NaRhBi [P4/nmm] by DFT-r2SCAN → calculated density 8.04 g/cm^3, energy relative to competing phases 22 meV/atom, cohesive energy (E_coh) 3.21 eV/atom, Fermi-level density of states 0.73 per eV per atom
MgHf3N [Cmcm] by DFT-r2SCAN → calculated density 10.73 g/cm^3, energy relative to competing phases 99 meV/atom, cohesive energy (E_coh) 5.86 eV/atom, Fermi-level density of states 0.52 per eV per atom
CaPd₄P₂ [P4₂/mnm] by DFT-r2SCAN → calculated density 7.80 g/cm^3, energy relative to competing phases 36 meV/atom, cohesive energy (E_coh) 4.39 eV/atom, Fermi-level density of states 0.53 per eV per atom
Mg2Zn3SeS4 [I-4m2] by r2SCAN+rVV10 → calculated density 3.54 g/cm^3, energy relative to competing phases 39 meV/atom, cohesive energy (E_coh) 3.56 eV/atom
Tl₃TaTe₄ [I4̄3m] by r2SCAN+rVV10 → calculated density 7.58 g/cm^3, energy relative to competing phases 7 meV/atom, cohesive energy (E_coh) 3.50 eV/atom
Co5Ni [P-62m] by DFT-r2SCAN → calculated density 9.23 g/cm^3, energy relative to competing phases 23 meV/atom, cohesive energy (E_coh) 4.71 eV/atom, Fermi-level density of states 0.84 per eV per atom
RuRh [P3̄m1] by DFT-r2SCAN → calculated density 12.43 g/cm^3, energy relative to competing phases -2 meV/atom, cohesive energy (E_coh) 5.88 eV/atom, Fermi-level density of states 1.02 per eV per atom
Ruddlesden-Popper Sr₂ZrO₄ [I4/mmm] by DFT-r2SCAN → calculated density 5.07 g/cm^3, energy relative to competing phases 34 meV/atom, cohesive energy (E_coh) 6.33 eV/atom
thorium oxide selenide [P4/nmm] by DFT-r2SCAN → calculated density 9.42 g/cm^3, energy relative to competing phases -98 meV/atom, cohesive energy (E_coh) 6.99 eV/atom; vs measured: density 9.61 g/cm³ (PbFCl type, directly measured density)
Dy₂CoSi₂ [C2/m] by DFT-r2SCAN → calculated density 7.80 g/cm^3, energy relative to competing phases 24 meV/atom, Fermi-level density of states 0.53 per eV per atom
Ra₂BiFeS₅ [Pnma] by r2SCAN+rVV10 → calculated density 5.79 g/cm^3, energy relative to competing phases -26 meV/atom, cohesive energy (E_coh) 4.31 eV/atom
Cu2SnSe2S [Cc], no spin by DFT-r2SCAN → calculated density 5.46 g/cm^3, cohesive energy (E_coh) 3.54 eV/atom, Fermi-level density of states 0.008 per eV per atom
Zr₆C₃O₂ [C2/m] by DFT-PBEsol → calculated density 6.92 g/cm^3, energy relative to competing phases -45 meV/atom, Fermi-level density of states 0.26 per eV per atom
Na5H7Se4O18 [P-1] by DFT-r2SCAN → calculated density 3.02 g/cm^3, energy relative to competing phases -2 meV/atom, cohesive energy (E_coh) 3.64 eV/atom
Ag2HgGeS4 [Pc] by DFT-r2SCAN → calculated density 5.53 g/cm^3, energy relative to competing phases -9 meV/atom, cohesive energy (E_coh) 3.04 eV/atom; vs measured: Ag2HgGeS4 (orthorhombic): density 5.629 g/cm³ (X-ray density)
A15 V₃Sb [Pm3̄n] by DFT-r2SCAN → calculated density 7.73 g/cm^3, energy relative to competing phases -70 meV/atom, cohesive energy (E_coh) 4.42 eV/atom, Fermi-level density of states 0.42 per eV per atom
W₂In [P3̄m1] by DFT-r2SCAN → calculated density 15.55 g/cm^3, energy relative to competing phases 467 meV/atom, cohesive energy (E_coh) 5.65 eV/atom, Fermi-level density of states 0.56 per eV per atom
Bi₃Te₂Se₂ [C2/m] by r2SCAN+rVV10 → calculated density 7.51 g/cm^3, energy relative to competing phases 78 meV/atom, cohesive energy (E_coh) 2.85 eV/atom, Fermi-level density of states 0.38 per eV per atom
Sc3AgN [I4/mcm] by DFT-r2SCAN → calculated density 4.97 g/cm^3, energy relative to competing phases -28 meV/atom, cohesive energy (E_coh) 4.97 eV/atom, Fermi-level density of states 0.80 per eV per atom
BaAg₂MnV₂O₈ [P3̄] by r2SCAN+U → calculated density 5.43 g/cm^3, energy relative to competing phases 8 meV/atom
Zn₁₅SnSi₁₆As₁₆P₁₆ [C2], no spin by r2SCANh → calculated density 4.14 g/cm^3
trizirconium tetranitride [Cmcm] by DFT-r2SCAN → calculated density 6.38 g/cm^3, cohesive energy (E_coh) 6.95 eV/atom; vs measured: Zr3N4 (cubic (c-Zr3N4), I-43d): density 7.15 g/cm³
In [Fm-3m] by r2SCAN+rVV10 → calculated density 7.43 g/cm^3, cohesive energy (E_coh) 2.65 eV/atom, Fermi-level density of states 0.432 per eV per atom; vs measured: In (distorted fcc, I4/mmm): density 7.3 g/cm³; In (tetragonal, I4/mmm): cohesive energy 2.52 eV per atom
Ca₃Lu₄O₉ [R3] by r2SCAN+rVV10 → calculated density 7.02 g/cm^3, energy relative to competing phases 101 meV/atom, cohesive energy (E_coh) 6.74 eV/atom